Computed values

| Compound | Space group | Theory | Remark | Result |
|---|---|---|---|---|
| MgLaLuO4 | I4mm | LDA (VWN) | - | calculated minimum vertical band gap 2.901 eV |
| Pb2YTaF12 | C222 | LDA | - | electron effective mass 3.48 m_e |
| trigonal AlInPAs | P3m1 | HSE06 | - | calculated bandgap 1.63 eV |
| Ti4Ru5Ni | P4/mmm | optB88-vdW | doubtful | highest spin magnetic moment among all atomic sites 0.232 μ_B |